First-principles data

Cu2O doped with lithium (10^17.41 cm⁻³) and fluorine (10^18 cm⁻³) and annealed at 490 °C following growth at 1100 °C in 10^0 bar of hydrogen with anion share 1 was studied in VASP (PBEsol with hybrid band edges) (remark: hydrogen from H2 or its compound with the anion, whichever gives it the lower chemical potential), where its acceptor energy level equals 0.145 eV.